First-principles data

Compound  Symmetry  Theory  Remark  Electron effective mass m* [m₀]
Sn2ZrO6  P-31m  OFR2  -  0.37
CuLaO3  Ama2  r²SCAN  -  2.49
NaIF6  R-3  PBEsol  doubtful  2.92
Ag2CdSiSe4  I-42m  r²SCAN  -  0.12
ordered Sc0.2Ga0.8N  I4/m  PBEsol  -  0.29
Ag2MgGeSe2Te2  C2  r²SCAN  -  0.10
SnGeSeTe  R3m  LDA  doubtful: the gap is so narrow that the bands may be inverted  0.09
Ba2C2Te  C2/m  WC  -  0.46
K2Cs2OCl2  I4/mmm  MS-B86bl  -  0.47
Sn3MgO4  I4mm  optB88-vdW  -  0.37
TaInF6  Fm-3m  r²SCAN  doubtful: two programs disagree under PBEsol  3.31
PbSrSO6  P312  optB86b-vdW  -  0.43